r2SCAN+rVV10 gives the reaction GaMe3 → GaMe2* + Me* (dissociative adsorption) on bare Ge(100), with buckled dimers (p(2×2)) (1.28 nm² cell) a d_Ga-Ge (new bond, final state) of 2.43 Å and a d_C-Ge (new bond, final state) of 1.97 Å.